First-principles data

We ran r2SCAN on boron at the silicon position adjacent to germanium at the silicon position in quartz (SiO$_2$) in P3$_2$21 (net spin 1 μB at charge -2 and 0 μB at charge -3, in a metastable form at charge -3) (remark: one charge is never the lowest (negative U); the pair isn't bound at some charges; an unsure charge correction) and found that its configuration coordinate displacement ΔQ for the -2/-3 transition is 4.68 amu^½ Å and its largest atomic displacement between the -2 and -3 charge states is 0.72 angstrom.